First-principles data

DFT-r2SCAN predicts that Sc4CoNi2Pt (R-3m) has a bulk modulus of 117 GPa.
DFT-r2SCAN predicts that Ni2PdS4 (Fd-3m) has a bulk modulus of 118 GPa.
DFT-r2SCAN gives RbNaZn2P2 (P-3m1) a bulk modulus of 43 GPa.
DFT-r2SCAN gives LaBC (P2_12_12_1) a bulk modulus of 101 GPa.
DFT-r2SCAN gives CaIr3Si2 (P6/mmm) a bulk modulus of 198 GPa.
DFT-r2SCAN gives Ti7VN8 (Fm-3m) a bulk modulus of 290 GPa.
DFT-r2SCAN gives RhCuZn2 (P4/mmm) a bulk modulus of 167 GPa.
DFT-r2SCAN predicts that Ti2MnIr (Fm-3m) has a bulk modulus of 226 GPa.
DFT-r2SCAN gives Pd6BiSe (R-3m) a bulk modulus of 139 GPa.
DFT-r2SCAN gives ScZr2P2 (P4/mbm) a bulk modulus of 132 GPa.
DFT-r2SCAN predicts that B2 TiBe has a bulk modulus of 130 GPa.
DFT-r2SCAN gives VS (Cmcm) a bulk modulus of 97 GPa.